Calculated properties

- OH-terminated α-cristobalite SiO2(101) with 4.9 single Si-OH groups per nm², band of the antisymmetric N-C stretch of CH3 bonded to N (mixed with the rock of CH3 bonded to N; one mode per cell) at the reacting site after the step O-Hf(C5H5)(NMe2)2* → O-HfH(C5H5)(NMe2)* + MeN=CH2 (earlier: HfCp(NMe2)3 binds at O-H and loses NMe2 as HNMe2), 1.6 nm² cell: rev-vdW-DF2 (remark: such values missed their lab check in r2SCAN+rVV10; the product may have lower forms) harmonic wavenumber 1151 cm-1